DFT results

* white tin (tin), mu star: 0.09: anisotropic Eliashberg theory in PBEsol superconducting temperature by anisotropic Eliashberg theory 4.2 K [observed: superconducting temperature 3.73 K (bulk)]